Computed values

Q: What does HSE06 hybrid DFT give for the neutral H_i defect in SrPtAu11 (P-1) (periodic cell with 26 atoms)?
A: The density of states within about 0.4 eV of the Fermi level is 0.212 states/eV per atom.

Q: What does rVV10 give for NbWS4 (P1)?
A: The density of states within about 0.4 eV of the Fermi level is 0.494 states/eV per atom.

Q: What does DFT-LDA give for the neutral Va_In defect (6-fold site) in SnGeIn4Se8 (R3m) (periodic cell with 28 atoms)?
A: The density of states within about 0.4 eV of the Fermi level is 0.237 states/eV per atom.

Task: estimate the MVS result for Ta6Al7 (R-3m).
Answer: density of states within about 0.4 eV of the Fermi level 0.542 states/eV per atom

Task: estimate the r2SCAN meta-GGA result for Al substituting for In in D019 Ti3In (P63/mmc) (1 in 6) (remark: doubtful: the average over energy may be far from the value at the Fermi level itself, and can even change the other way).
Answer: density of states within about 0.4 eV of the Fermi level 1.094 states/eV per atom

Q: What does DFT (PBEsol) give for the Pd_Cu defect (5-fold site) in LaCu2SnSb (Cmme) (substituted fraction x = 1/12)?
A: The density of states within about 0.4 eV of the Fermi level is 0.247 states/eV per atom.

Task: estimate the AM05 result for CaYSc2Se4 (P2/m).
Answer: density of states within about 0.4 eV of the Fermi level 0.525 states/eV per atom

Q: What does HSE06 hybrid DFT give for Cu substituting for Ni (12-fold site) in ZrNi12 (C2/m) (1 in 24)?
A: The density of states within about 0.4 eV of the Fermi level is 0.301 states/eV per atom, the spin polarisation near the Fermi level is -5.09 %, the net spin moment of the cell is 17.15 μB and the largest spin moment on one atom is 0.893 μB.

Task: estimate the DFT-LDA result for Mg substituting for In (site 4 of 5) in In5BN3P3 (P3m1) (20% Mg).
Answer: density of states within about 0.4 eV of the Fermi level 0.260 states/eV per atom

Task: estimate the r2SCAN meta-GGA result for the Ag_Cu defect in MgLaCu2Si2 (C2/m) (substituted fraction x = 1/8).
Answer: density of states within about 0.4 eV of the Fermi level 0.342 states/eV per atom

Q: What does DFT (PBEsol) give for the Ca_Ni defect in Cu3Au-type Ni3In (substituted fraction x = 1/24)?
A: The density of states within about 0.4 eV of the Fermi level is 1.215 states/eV per atom, the spin polarisation near the Fermi level is -15.21 %, the net spin moment of the cell is 2.844 μB and the largest spin moment on one atom is 0.264 μB.

Q: What does HSE06 hybrid DFT give for Zr2Ga (P63/mmc)?
A: The density of states within about 0.4 eV of the Fermi level is 0.734 states/eV per atom.